Ni₃Zn₂Al in P4/mmm, neutral Ni vacancy defect (VNi) (14-fold site), 24-atom host supercell, chemical potentials taken from the elemental phases; SevenNet-0 (machine-learned potential); defect formation energy: 0.8 eV
Sr₂ZrTiO₆ in Fm-3m; PBE; calculated band gap: 2.3 eV
tetragonal BaNi₂As₂, (100) slab, film thickness 6.2 Å; PET-OMat-S (machine-learned potential); surface energy: 0.6 J/m2
Bi₃SbSe₃Te₃ in Cm, two-dimensional structure, thickness 1 layer; LDA; ionization energy: 5.5 eV
Sr₄CuCoN₄ in C2/m; r2SCAN; shortest distance between two atoms: 1.669 Å
D022 VNi₃ in I4/mmm, (100) slab, film thickness 8.7 Å; PET-OMat-S (machine-learned potential); surface energy: 2.7 J/m2
LaTe3, Sb substituting for Te (4-fold site) in a sheet, 1 in 24; r2SCAN; density of states within about 0.4 eV of the Fermi level: 0.639 states/eV per atom
NbW₃S₄Se₄ in Pm, neutral antisite S on the Se sublattice (SSe) (site 1 of 4), calculated in a cell of 24 atoms; GFN1-xTB (tight binding); density of states within about 0.4 eV of the Fermi level: 0.306 states/eV per atom
ordered Hf₀.₇₅Ti₀.₂₅C in P4/mmm; PET-MAD-S 1.6 (machine-learned potential); shear modulus (Hill average): 176.6 GPa; Young's modulus (Hill average): 418.0 GPa; elastic constant C11: 452.1 GPa; elastic constant C12: 123.7 GPa; elastic constant C13: 85.97 GPa; elastic constant C33: 487.4 GPa
ScInN2 in R-3m, (10-10) surface, 3.8 Å film; MACE-MPA-0 (machine-learned potential); surface energy: 1.5 J/m2
CaV₂O₆ in C2/m, Mo on the vanadium site (Mo(V)), Mo doping level: 25%; HSE06; calculated widest gap near the Fermi level: 3.255 eV; calculated gap between filled and empty levels: 0.854 eV; net spin moment of the cell: 1 μB; largest spin moment on one atom: 0.662 μB
PdNiSi₂ in P2₁/m, (010) slab, film thickness 10.2 Å; LDA; work function: 5.0 eV
Al₂NP in R-3m, (11-20) slab, film thickness 7.8 Å; PBEsol; mean distance to the nearest neighbour: 2.085 Å; distance between the film's outermost nuclei: 6.797 Å; shortest distance between two atoms: 1.932 Å
ordered In₀.₅Ga₀.₅N in Pmc2₁; PBEsol (remark: doubtful: it includes the strain energy of another functional's geometry); energy of formation: -0.3 eV/atom
K₄ZnP₂ in R-3m, Ga on the Zn site (GaZn), +3% biaxial strain in the (0001) plane (indexed on the ordered cell), 1 in 4; PBE (remark: doubtful: the moment doesn't fit the electron count, so bands are partly filled on this k-mesh); calculated widest gap near the Fermi level: 0.738 eV; calculated gap between filled and empty levels: 0.000 eV
4H-BaSrMn₂O₆, neutral antisite Ba on the Sr sublattice (BaSr), 40-atom host supercell, chemical potentials taken from the elemental phases; PBEsol (remark: not the ground state); defect formation energy: 0.2 eV